crystal	symmetry	theory	free-carrier plasma frequency [eV]	Fermi-surface rms average of v$_F$ [×10⁵ m/s]	bulk resistivity × electron mean free path [×10⁻¹⁶ Ω m²]	smallest intraband plasma frequency [eV]	maximum plasma frequency [eV]	ρ$_{0λ}$ along the best axis [×10⁻¹⁶ Ω m²]
Sc2Mn4Si5	Ibam	DFT-r2SCAN	1.01	1.39	72.7	0.75	1.21	53.2
Nb$_3$MoRu	Cmcm	DFT-r2SCAN	4.73	5.65	14.0	4.04	5.15	12.3